When SrCaSb (space group I4/mmm, no. 139) (at 6 GPa) is calculated with MACE-MPA-0+D3(BJ) (machine-learned potential), the frequency of the lowest Γ-point optical mode (negative values denote imaginary frequencies) is 65.77 1/cm. When SiSe$_2$F$_5$ (space group C2/m, no. 12) (+0.75% shear strain between [100] and [010]) is calculated with rVV10, the frequency of the lowest Γ-point optical mode (negative values denote imaginary frequencies) is 50.11 1/cm. When CaCN$_2$ (space group P6$_3$/mmc, no. 194) is calculated with DFT-r2SCAN, the frequency of the lowest Γ-point optical mode (negative values denote imaginary frequencies) is 35.13 1/cm. When TaIrTiAl (space group F-43m) is calculated with HISS (remark: not the ground state), the frequency of the lowest Γ-point optical mode (negative values denote imaginary frequencies) is 155.3 1/cm. We ran MACE-MPA-0 (machine-learned potential) on MoPt$_6$Zn (space group P4/mmm, no. 123) and found that its frequency of the lowest Γ-point optical mode (negative values denote imaginary frequencies) is 82.72 1/cm. When GaNbO$_4$ (space group Cmcm, no. 63) is calculated with MACE-MPA-0 (machine-learned potential), the frequency of the lowest Γ-point optical mode (negative values denote imaginary frequencies) is 116.5 1/cm. When RbNaMg$_2$P$_2$ (space group P4mm, no. 99) is calculated with r²SCAN+D4, the frequency of the lowest Γ-point optical mode (negative values denote imaginary frequencies) is 85.56 1/cm, the one-third of the trace of the high-frequency dielectric tensor is 5.665 and the directionally averaged long-wavelength refractive index is 2.380. We ran DFT-HSE06 on La$_3$YSe$_6$ (space group P3m1, no. 156) and found that its frequency of the lowest Γ-point optical mode (negative values denote imaginary frequencies) is 43.93 1/cm. We ran SevenNet-l3i5 (machine-learned potential) on Y2TeS (space group R-3m) and found that its frequency of the lowest Γ-point optical mode (negative values denote imaginary frequencies) is 102.5 1/cm. We ran GFN1-xTB (tight binding) on InAl$_3$P$_3$Bi (space group P3m1, no. 156) and found that its frequency of the lowest Γ-point optical mode (negative values denote imaginary frequencies) is 23.25 1/cm. When Sr2SBr2 (space group R-3m) is calculated with r²SCAN+D3(BJ), the frequency of the lowest Γ-point optical mode (negative values denote imaginary frequencies) is 57.65 1/cm. When LiHF (space group C2/m, no. 12) is calculated with DFT-PBEsol (remark: doubtful), the frequency of the lowest Γ-point optical mode (negative values denote imaginary frequencies) is 176.5 1/cm. When ZrRhAg$_2$ (space group I4/mmm, no. 139) is calculated with DFT-PBEsol, the frequency of the lowest Γ-point optical mode (negative values denote imaginary frequencies) is 117.8 1/cm, the ρ$_{ab}$ (phonon-limited, 300 K) is 9.059 μΩ cm, the phonon-limited electrical resistivity ρ$_c$ at 300 K is 23.25 μΩ cm, the electron-phonon coupling parameter is 0.197 and the mean free path of electrons at 300 K is 18.24 nm. When Na$_3$La$_3$S$_3$Te$_2$Se (space group Cm, no. 8) is calculated with DFT-r2SCAN, the frequency of the lowest Γ-point optical mode (negative values denote imaginary frequencies) is 57.84 1/cm, the one-third of the trace of the high-frequency dielectric tensor is 5.478 and the directionally averaged long-wavelength refractive index is 2.340. We ran DFT-PBEsol on SnNi$_3$Ge$_2$ (space group P6/mmm, no. 191) and found that its frequency of the lowest Γ-point optical mode (negative values denote imaginary frequencies) is 62.02 1/cm. When Cd3MgS3Se (space group P3m1) is calculated with DFT-r2SCAN, the frequency of the lowest Γ-point optical mode (negative values denote imaginary frequencies) is 30.50 1/cm and the in-plane (⊥ c) lattice thermal conductivity at 300 K is 8.762 W/mK.